Computed values

r2SCAN + T-matrix and Boltzmann transport predicts that substitutional Sc on the C site in 4H-silicon carbide (space group P63mc) (4H, h-site C, charge +3, 2 unpaired electrons, Sc off-site, interstitial-plus-vacancy-like, no free-carrier scattering, 1×10²⁰ cm⁻³) (remark: this method missed its lab check on dopants that give free carriers; the defect's scattering is probably a little low; leaves out scattering by the defect's spin or reorientation) has an in-plane (⊥ c) lattice thermal conductivity at room temperature of 146 W/(m K) and a κ_L ∥ c at room temperature of 132 W/(m K).
r2SCAN + T-matrix and Boltzmann transport gives interstitial F in ZnInGaO4 (space group R3m) (ordered model, charge -1, no free-carrier scattering, 1e20 defects/cm³) (remark: this method missed its lab check on dopants that give free carriers; the defect's scattering is probably a little low; the real, disordered material conducts heat much less well) a κ_L ∥ c at room temperature of 15.5 W/(m K).